{"compound": "Y₃GaS₆", "space_group": "Cmc2₁", "system": "point defect V(Y), 8b (0.18 0.4 0.09), allowed μ_i giving the lowest defect E_form", "method": "r²SCAN with HSE06 band edges", "remark": "further charges may be stable", "formation energy E_f of the defect with charge +3 for a Fermi level at the top of the valence band [eV]": -0.25, "formation energy E_f of the defect with charge +2 for a Fermi level at the top of the valence band [eV]": 0.59, "formation energy E_f of the defect with charge +1 for a Fermi level at the top of the valence band [eV]": 0.94, "formation energy E_f of the defect with charge 0 for a Fermi level at the top of the valence band [eV]": 2.35, "formation energy E_f of the defect with charge -1 for a Fermi level at the top of the valence band [eV]": 3.14, "formation energy E_f of the defect with charge -3 for a Fermi level at the top of the valence band [eV]": 6.51}
{"compound": "Cs2WS4", "space_group": "Pnma", "system": "(001) surface, ending in Cs over 2 S, from the bulk band edges", "method": "r²SCAN+rVV10", "ionization energy [eV]": 5.2}
{"compound": "delafossite LaCuO₂", "space_group": "R3̄m", "system": "point defect V(Cu)", "method": "r²SCAN with HSE06 band edges", "remark": "further charges may be stable", "transition level ε(0/-) measured from the VBM [eV]": 0.71, "transition level ε(0/-) measured down from the CBM [eV]": 3.16}
{"compound": "langasite-type La₃Ga₅SnO₁₄", "system": "point defect Ga(Sn), at the defect's most favorable μ limit", "method": "r²SCAN with HSE06 band edges", "remark": "By its imaginary polar vibration the perfect crystal would distort at 0 K, and these numbers are for the undistorted form", "formation energy E_f of the defect with charge +2 for a Fermi level at the top of the valence band [eV]": -0.53, "formation energy E_f of the defect with charge 0 for a Fermi level at the top of the valence band [eV]": 1.50, "formation energy E_f of the defect with charge -1 for a Fermi level at the top of the valence band [eV]": 2.83}
{"compound": "(102̄)-oriented BiTa₃O₉ surface", "space_group": "P2₁/m", "system": "terminated by 2 O, with 2 O and O beneath, from the bulk band edges", "method": "HSE06", "ionization energy [eV]": 8.5}
{"compound": "Pd0.5Zn0.5Cu", "space_group": "Pm-3m", "system": "random alloy", "method": "r2SCAN", "remark": "The cell didn't keep the structure that is given, since its atoms lie 0.38 Å (rms) from their sites and it was strained by 12%, so its values are those of a distorted form", "mean bond length d_av(Pd–Cu) [Å]": 2.64, "mean bond length d_av(Zn–Cu) [Å]": 2.62}
{"compound": "(001)-oriented TbIrGe₂ surface", "space_group": "Immm", "system": "terminated by half a layer of Tb, with 2 Ge beneath", "method": "r2SCAN", "outward relaxation of surface Tb atoms relative to the slab center [Å]": -0.42}
{"compound": "orthorhombic PdSe₂", "space_group": "Pbca", "system": "dilute Al impurity", "method": "r²SCAN+rVV10", "remark": "it replaces Pd; with a chemical potential of -0.94 eV for the replaced atom", "impurity solution energy relative to its pure element [eV]": -0.95}
{"compound": "(110)-oriented Sc₃Hf₂Si₄ surface", "space_group": "P4₁2₁2", "system": "terminated by half a layer of Sc, with 2 Si beneath", "method": "r2SCAN", "E_vac − E_F [eV]": 3.3}
{"compound": "BN", "system": "Al migration by the vacancy mechanism, zinc-blende, on B's site, paired with a vacancy of B, charge -3", "method": "RPA+ on HSE06's orbitals", "remark": "this method missed its lab check", "migration energy for three-dimensional diffusion [eV]": 3.39}
{"compound": "GeOSe", "space_group": "C2", "method": "r²SCAN+rVV10", "area-normalized exfoliation energy [meV/Å^2]": 15.2, "exfoliation energy [meV atom⁻¹]": 63, "monolayer ionization energy [eV]": 6.26, "monolayer electron affinity [eV]": 3.44, "layer thickness between outermost atomic planes [Å]": 3.62}
{"compound": "(100)-oriented BaAl₂Si₂ surface", "space_group": "Cmcm", "system": "BaAl₂Si₂-terminated, with BaAl₂Si₂ beneath", "method": "r2SCAN", "E_vac − E_F [eV]": 3.4}
{"compound": "IrPS", "space_group": "P2₁3", "system": "point defect V(Ir), at the defect's most favorable μ limit", "method": "r²SCAN with HSE06 band edges", "remark": "further charges may be stable", "formation energy (E_F = E_g/2) [eV]": 3.30}
{"compound": "monoclinic RbTaO3", "space_group": "C2/m", "system": "N on O's site, site 4i at 0.12 0 0.45", "method": "r²SCAN with HSE06 band edges", "remark": "further charges may be stable", "free-to-bound emission linewidth at room temperature (electron capture in charge state 0) [eV]": 0.75}
{"compound": "CdPd3O4", "space_group": "Pm-3n", "system": "(110) surface, ending in Pd over CdO2", "method": "r2SCAN", "E_vac − E_F [eV]": 4.3}
{"compound": "SrNb2O6", "space_group": "P21/c", "system": "Nb vacancy, site 4e at 0.48 0.03 0.36", "method": "r²SCAN with HSE06 band edges", "number of singly occupied orbitals in the +1 charge state": 0.00, "number of singly occupied orbitals in the 0 charge state": 1, "number of singly occupied orbitals in the -5 charge state": 0.00}